First-principles data

Mo [Im-3m], free-standing 1.12 nm thick (110) film, 5 atomic layers, with 7.1 H atoms/nm² adsorbed in an ordered layer on the top face, 300 K, current along [001] by PBEsol on rescaled r²SCAN geometries (remark: not checked against measurements) => ballistic conductance per width (Fermi level shifted by -0.2 eV) 16.4 G₀/nm, ballistic conductance per width (Fermi level shifted by -0.1 eV) 16.4 G₀/nm, ballistic conductance per width (Fermi level shifted by +0.1 eV) 18.2 G₀/nm, ballistic conductance per width (Fermi level shifted by +0.2 eV) 19.5 G₀/nm
loss of H⁺ from the neutral complex [MoO2(C4H5O6)(OH)(H2O)] to give [MoO2(C4H4O6)(OH)(H2O)]⁻ in water, ligand, in any protonation state: L-tartrate by DLPNO-CCSD(T)/CBS//B3LYP-D4 plus ωB97M-V/SMD solvation with no outer waters and a literature proton hydration energy (remark: the same calculation in ωB97M-V/SMD missed its lab check; the method's mean absolute error on like measurements is 4.4 log units) => pKa at 25 °C -0.1
α-aluminum oxide [R-3c], substitutional nickel impurity at the aluminum site, minimum-energy configuration at every charge state by r²SCAN (remark: not checked against measurements) => transition level above valence band (+1/0) 1.26 eV, pressure coefficient of the transition level's height above the valence band (+1/0) 8 meV/GPa, pressure coefficient of the transition level's depth below the conduction band (+1/0) 42 meV/GPa
atomic H adsorbed on Al-terminated θ-CuAl2(001) precovered with 21.9 Cu per nm², cell cross-section 1.46 nm^2 by rev-vdW-DF2 (remark: the surface itself rearranges; the layer rearranges into a lower form than its reference; an adsorbed state may be short-lived; the layer is metastable) => net Bader charge on the adsorbate -0.31 e, work function change on adsorption 0.11 eV, highest harmonic wavenumber of the adsorbate 1097 cm-1